Simulation summary

BiMg3Sb (P3m1), (01-11) surface, Bi-terminated, with Mg beneath, from the bulk band edges by r2SCAN+rVV10 => ionization potential 4.75 eV
PbSe3 (P21/m), (100) surface, Se-terminated, with Se and Pb beneath, from the bulk band edges by r2SCAN+rVV10 => ionization potential 4.99 eV
In3O8P2 (I-43d), (100) surface, terminated by half a layer of O, with P, 2 O, 3 In, 2 O, P, 4 O and P beneath, from the bulk band edges by r2SCAN => ionization potential 7.25 eV
CsO6UV (P21/c), (001) surface, O-terminated, with V beneath, from the bulk band edges by r2SCAN => ionization potential 7.06 eV